Q: What does r2SCAN+rVV10 give for TlAuCl2 (R-3m)?
A: The me* in the ab plane is 1.1 m0 and the electron effective mass along c is 0.36 m0.

Task: estimate the DFT (r2SCAN) result for Sn₂Rh₄Ca₃ (C2/m).
Answer: principal component of the electric field gradient at the tin site 20.8 ×10²¹ V/m² and EFG asymmetry parameter η at the Sn site 0.30

Task: estimate the DFT (r2SCAN) result for Cu₂RhY₂ (C2/m).
Answer: principal component of the electric field gradient at the rhodium site -7.97 ×10²¹ V/m² and EFG asymmetry parameter η at the Rh site 0.55

Task: estimate the DFT (r2SCAN) result for HfTi3Mn2 (P4/mmm).
Answer: occupation n_5d per Hf atom 3.3, occupied Hf 5d band centre relative to EF -1.43 eV, occupation n_3d per Ti atom 2.9, occupied Ti 3d band centre relative to EF -1.52 eV, occupation n_3d per Mn atom 5.8 and occupied Mn 3d band centre relative to EF -2.19 eV

Q: What does r2SCAN+rVV10 give for Sn₂KCsSb₂ (P3m1)?
A: The DOS effective mass md* of the conduction band is 0.13 m0, the NC (300 K) is 1.2e+18 per cm³, the energy difference between the first and second conduction bands is 0.41 eV, the hole mass is 0.31 m0, the valence band DOS mass is 0.78 m0 and the effective density of states in the valence band at room temperature is 1.7e+19 per cm³.

Task: estimate the r2SCAN+rVV10 result for HfMgBa₂S₅ (Cmc2₁).
Answer: bulk elastic modulus 48 GPa

Task: estimate the DFT (r2SCAN) result for Fe₄VZr (F-43m).
Answer: small-sphere absorption in water over the 400–700 nm range 14 μm²/μm³ and small-sphere absorption in water over the 700–1350 nm range 3.6 μm²/μm³

Q: What does DFT (r2SCAN) give for Rb2Au2Sn (C2/c)?
A: The reflectivity (450 nm) is 50 %, the reflectivity (550 nm) is 47 %, the reflectivity (633 nm) is 46 % and the reflectivity (650 nm) is 46 %.

Task: estimate the r2SCAN+U result for MnMgLa₂Sr₂O₈ (Pmm2).
Answer: electron effective mass along c 23 m0

Q: What does r2SCAN+SOC give for Zr₃Ac₂K₂O₁₀ (I4/mmm)?
A: The hole-band spin splitting is 0.00 meV, the linear-in-k valence-band spin-splitting parameter is 0.00 eV Å, the conduction-band spin splitting is 0.00 meV and the conduction band spin splitting parameter αc is 0.00 eV Å.

Task: estimate the DFT (r2SCAN) result for GaZn₂IrBa (P4/mmm).
Answer: bulk elastic modulus 81 GPa

Q: What does DFT (r2SCAN) give for AuCa₂Ge₃ (Fmmm)?
A: The bare Drude plasma energy is 2.04 eV, the minimum unscreened plasma energy over polarizations is 1.68 eV, the lowest plasmon frequency is 13.40 eV, the opaque-surface solar absorptance α_sol is 54 %, the visible light transmittance of a 10 nm film is 22 % and the width of the hyperbolic region is 0.00 eV.